DFT results

1. ZnSrAsI (#166): HSE06+D3 (remark: without LO-TO splitting) top zone-centre optical mode 212 cm⁻¹
2. Al2SrS2Se2 (#66): HSE12s harmonic average of the effective mass of holes over crystal directions 0.741 m0, polycrystalline shear modulus in the Voigt-Reuss-Hill approximation 21.92 GPa, Young's modulus E in the Hill approximation 54.63 GPa, highest Gamma-point phonon wavenumber of the calculated cell 493.9 cm⁻¹, Poisson's ratio νH in the Hill approximation 0.246, aggregate compressional wave velocity VP 4.373 km s⁻¹